Calculated properties

r²SCAN+rVV10 gives glassy hafnium aluminum tantalum oxide (Al/(Hf+Al+Ta) = 0.37, Ta/(Hf+Al+Ta) = 0.13) (remark: a learned potential made the glass) a Cahill minimum lattice thermal conductivity at 300 K of 1.0 W/(m K), a Cahill-Pohl lower limit to the thermal conductivity at high T of 1.1 W/(m K), a v_L of 5.14 km s⁻¹ and a shear wave speed of 2.68 km s⁻¹. r²SCAN+rVV10 predicts that glassy silicon magnesium oxide (Mg/(Si+Mg) = 0.25) (remark: a learned potential made the glass; this method failed its lab check; its conductivities tend to be low) has a harmonic (Allen-Feldman) thermal conductivity at 600 K of 1.17 W/(m K). r²SCAN+rVV10 predicts that glassy silicon hafnium lanthanum oxide (Hf/(Si+Hf+La) = 0.36, La/(Si+Hf+La) = 0.26) (remark: a learned potential made the glass) has a c_v (harmonic, 100 K) of 0.155 J/g·K, a c_v (harmonic, 150 K) of 0.227 J/g·K, a c_v (harmonic, 200 K) of 0.283 J/g·K, a c_v (harmonic, 250 K) of 0.327 J/g·K, a c_v (harmonic, 300 K) of 0.361 J/g·K and a c_v (harmonic, 400 K) of 0.407 J/g·K. r²SCAN+rVV10 gives glassy HfBaSiZrON (19.3 at.% Hf, 9.3 at.% Ba, 7 at.% Si, 3.1 at.% Zr, 47.8 at.% O and 13.5 at.% N) (remark: a learned potential made the glass) an average Z*(Ba) of 2.83 e, an average Z*(Hf) of 4.49 e, an average Z*(N) of -2.78 e, an average Z*(O) of -2.34 e, an average Z*(Si) of 3.20 e and an average Z*(Zr) of 4.57 e. DFT (r2SCAN) gives melt-quenched amorphous Fe–W–B (74 at.% Fe, 11 at.% W and 15 at.% B) (remark: a learned potential made the glass; this method failed its lab check) a κ_lat at T = 300 K of 0.72 W/(m K). r²SCAN+rVV10 gives glassy HfAlLaON (28.4 at.% Hf, 6.7 at.% Al, 2.2 at.% La, 47.6 at.% O and 15 at.% N) (remark: a learned potential made the glass) a Cahill minimum lattice thermal conductivity at 300 K of 0.95 W/(m K), a Cahill-Pohl lower limit to the thermal conductivity at high T of 1.1 W/(m K), a v_L of 5.10 km s⁻¹ and a shear wave speed of 2.65 km s⁻¹. r²SCAN+rVV10 predicts that glassy Sn–Ge–Te–Se (13 at.% Sn, 37 at.% Ge, 29 at.% Te and 21 at.% Se) (remark: a learned potential made the glass; this method failed its lab check; its conductivities tend to be low) has a harmonic (Allen-Feldman) thermal conductivity at 600 K of 0.174 W/(m K). hybrid DFT (HSE06) predicts that a Hf atom occupying a Zr site in glassy ZrAlO (atomic ratio Zr:Al:O = 18.2:18.2:63.6) (site-to-site average) (remark: this method missed its lab check; a learned potential made the glass; only 3 of 6 sites gave a value) has a vertical defect level above E_v, charge state +1 to 0 of 2.31 eV and a vertical charge transition level below the CBM, charge +1 to 0 of 2.89 eV.